We ran optB88-vdW on CoCuNi [P3m1, trigonal] and found that its density of states within about 0.2 eV of the Fermi energy is 1.112 states/eV per atom, its average electron speed at the Fermi level is 2.882 10⁵ m/s, its DOS spin polarization near EF is -68.95 % and its maximum local spin moment is 1.585 μB.

We ran HSE on AuMg₃Zn₂ [P4/mmm, tetragonal] (remark: doubtful: the k-mesh, or the interpolation on it, may be too coarse) and found that its density of states within about 0.2 eV of the Fermi energy is 0.213 states/eV per atom.

When AlCo₂Ni [P4/mmm, tetragonal] is calculated with WC, the density of states within about 0.2 eV of the Fermi energy is 1.183 states/eV per atom, the average electron speed at the Fermi level is 1.887 10⁵ m/s, the DOS spin polarization near EF is -73.19 % and the maximum local spin moment is 1.357 μB.

When Fe2P-type GePd₂ is calculated with HISS, the density of states within about 0.2 eV of the Fermi energy is 0.175 states/eV per atom.

When BRe [Pnma, orthorhombic] is calculated with LDA (VWN), the density of states within about 0.2 eV of the Fermi energy is 0.501 states/eV per atom.

We ran GGA-PBEsol on V2NiSi2 [P4/mbm] and found that its density of states within about 0.2 eV of the Fermi energy is 0.847 states/eV per atom, its polycrystalline shear modulus in the Voigt-Reuss-Hill approximation is 114.8 GPa, its Young's modulus (Voigt–Reuss–Hill average) is 288.8 GPa, its C11 is 340.4 GPa, its C12 is 119.7 GPa and its C13 is 156.1 GPa.

When W3Mo [Pm-3n] is calculated with HSE12s (remark: doubtful), the density of states within about 0.2 eV of the Fermi energy is 0.236 states/eV per atom.

We ran r2SCAN-L on B₂Co₂Y [Fddd, orthorhombic] and found that its density of states within about 0.2 eV of the Fermi energy is 0.451 states/eV per atom.

When CDy₂N₂O₂ [P3̄m1, trigonal] is calculated with GGA-PBEsol, the density of states within about 0.2 eV of the Fermi energy is 1.902 states/eV per atom, the DOS spin polarization near EF is -100 % and the maximum local spin moment is 4.824 μB.

When Hf3Te2 [I4/mmm] (+4.5% uniaxial strain along [100], other dimensions held) is calculated with LDA, the density of states within about 0.2 eV of the Fermi energy is 0.524 states/eV per atom, the strain-induced change in total energy is 20.82 meV/atom and the uniaxial stress (tension positive) is 6.427 GPa.

We ran WC on LaPt2CuSi2 [P-3m1] and found that its density of states within about 0.2 eV of the Fermi energy is 0.548 states/eV per atom.

When Ir₄Ni [R3̄m, rhombohedral] (-1% biaxial strain parallel to (0001)) is calculated with GGA-PBEsol, the density of states within about 0.2 eV of the Fermi energy is 1.167 states/eV per atom, the strain-induced change in total energy is 6.830 meV/atom and the mean in-plane normal stress in the tension-positive convention is -8.315 GPa.